First-principles data

Compound & Space group & System & Theory & Remark & Result \\
\hline
antipolar orthorhombic Pbca Hf$_{0.5}$Zr$_{0.5}$O$_{2}$ with a calcium cation fraction of 6.25% and a compensating oxygen-vacancy concentration of 3.12% of O sites & - & stress-free, Hf$_{15}$Zr$_{15}$Ca$_{2}$O$_{62}$ SQS supercell, one configuration & HSE06 on r2SCAN+rVV10 geometries & not checked against measurements & calculated VBM–CBM gap (counting any defect levels) 5.3 eV \\
amorphous InGaZnO4 of low density (5.53 g/cm³) & - & O atom (bonded to 1 In, 1 Ga and 2 Zn; to 1 In, 1 Ga and 1 Zn without the defect; 3.66 Å from the defect) at interstitial H (charge -1; as H on metal; nearest metals Ga at 1.7 Å, Ga at 2.0 Å, Zn at 2.9 Å, Ga at 2.9 Å and Ga at 3.4 Å) & HSE06 on r2SCAN geometries & such values missed their lab check; a learned potential made the glass; usually not the lowest form at this charge; includes a lasting rearrangement of the glass & NQCC C_Q for ¹⁷O -4.52 MHz \\
antipolar orthorhombic Pbca HfO$_{2}$ & - & polar-phase (001) in-plane lattice, ε$_{∥}$ = -1%, this phase in its lowest-energy epitaxial orientation & DFT-r2SCAN & not checked against measurements & ΔE relative to the polar Pca2_1 film -22.4 meV per formula unit \\
amorphous gallium zinc oxide with an atomic Ga:Zn ratio of 1:5 & - & O atom (bonded to 1 Ga and 3 Zn at 1.83 to 2.06 Å), non-defective cell, melt-quench realization 2 & LAK on r2SCAN geometries & such values missed their lab check; a learned potential made the glass & NQCC C_Q for ¹⁷O -2.71 MHz \\
aqueous half-reaction [RuO4] + H2O + H⁺ + e⁻ ⇌ [RuO3(OH)(H2O)] & - & - & LC-ωPBE-D3(BJ)/SMD//B3LYP-D4 with no outer waters & the same calculation in ωB97M-V/SMD missed its lab check; the method's mean absolute error on like measurements is 0.44 V & standard reduction potential E° versus the standard hydrogen electrode 1.16 V \\
amorphous gallium zinc oxide with an atomic Ga:Zn ratio of 1:2 & - & Zn atom (bonded to 4 O at 1.91 to 2.08 Å), non-defective cell, melt-quench realization 1 & LAK on r2SCAN geometries & such values missed their lab check; a learned potential made the glass & ⁶⁷Zn quadrupolar coupling constant C_Q 16.3 MHz \\
RuAl & Pm-3m & Si on Ru's site & DFT-PBEsol & not checked against measurements & relative formation energy of Si (most stable site = 0) under extreme Ru-rich conditions, at which a native defect forms at no energy cost 3.26 eV; relative formation energy of Si (most stable site = 0) under extreme Al-rich conditions, at which a native defect forms at no energy cost 0.99 eV; E$_{f}$ − E$_{f}$,min for Si sites at mid-range chemical potentials 2.12 eV \\
initially bare InP(110), after adsorbing 1.4 F per nm² & - & reaction HF(g) → F(surface) + 1/2 H2(g), 1.47 nm² cell & RPBE//r2SCAN+rVV10 & r2SCAN+rVV10 missed its lab check on metals & average reaction energy from zero to this coverage -0.10 eV \\
gas-phase ion-pair process e⁻ + B(CF$_{3}$)Cl$_{2}$ → BCl$_{2}$⁺ + CF$_{3}$⁻ + e⁻ & - & - & PBE0-D3(BJ)//ωB97X-D3(BJ) & not checked against measurements & thermodynamic threshold energy at 0 K 10.03 eV \\
otherwise H-passivated Ge(001)-2×1 surface & - & reaction SiH2Cl2(g) → SiHCl2* + H* (dissociative adsorption) at the two atoms of one dimer (bare Ge and bare Ge), 2.56 nm² slab cell & transition-state theory on HSE06-D3(BJ)//r2SCAN+rVV10 with a ωB97M-V cluster correction & r2SCAN+rVV10 missed its lab check on barriers & log₁₀ of the rate of crossing the barrier from the gas, per free site, in s⁻¹, at p = 1 Torr and T = 300 °C -0.8; log₁₀ of the rate of crossing the barrier from the gas, per free site, in s⁻¹, at p = 1 Torr and T = 400 °C -0.5; log₁₀ of the rate of crossing the barrier from the gas, per free site, in s⁻¹, at p = 1 Torr and T = 500 °C -0.2; log₁₀ of the first-order rate constant for reaction from the adsorbed state, in s⁻¹, at 300 °C 5.4; log₁₀ of the first-order rate constant for reaction from the adsorbed state, in s⁻¹, at 400 °C 6.3; log₁₀ of the first-order rate constant for reaction from the adsorbed state, in s⁻¹, at 500 °C 7.0 \\
CH$_{3}$O overlayer on Ru(10$\bar{1}$5) & - & simulation cell of 1.35 nm² in the surface plane & RPBE//rev-vdW-DF2 & - & mean formation energy per adsorbate at 0.7 per nm², referenced to CH$_{4}$(g), H$_{2}$O(g) and H$_{2}$(g) 0.66 eV; mean formation energy per adsorbate at 3.0 per nm², referenced to CH$_{4}$(g), H$_{2}$O(g) and H$_{2}$(g) 0.70 eV; mean formation energy per adsorbate at 4.4 per nm², referenced to CH$_{4}$(g), H$_{2}$O(g) and H$_{2}$(g) 0.90 eV; mean formation energy per adsorbate at 5.9 per nm², referenced to CH$_{4}$(g), H$_{2}$O(g) and H$_{2}$(g) 1.03 eV; mean formation energy per adsorbate at 6.6 per nm², referenced to CH$_{4}$(g), H$_{2}$O(g) and H$_{2}$(g) 1.14 eV; mean formation energy per adsorbate at 8.9 per nm², referenced to CH$_{4}$(g), H$_{2}$O(g) and H$_{2}$(g) 1.44 eV \\
W$_{2}$As$_{3}$ & C2/m, no. 12 & relaxed using the r2SCAN functional, b the shortest axis and a the longest & HSE06 + Boltzmann transport with a constant mean free path & the same calculation in r2SCAN missed its lab check; a component's sign depends on the scattering that is assumed & ordinary R$_{H}$ at 295 K (low-field limit, directional average, negative if electron-like) 1.67 ×10⁻¹⁰ m³/C \\